formula	space group	method	remark	elastic Debye temperature [K]
Ti3SiC	Cmcm, no. 63	r²SCAN	-	699.8
Sr4AuIn3	Pmm2	PBEsol	doubtful: it relaxed to a cell whose proportions differ from the given one's by over 8%	169.1
GaInTi2	P4/mmm, no. 123	PBEsol	-	400.9
Ir6Pt	C2/m	PBEsol	-	423.6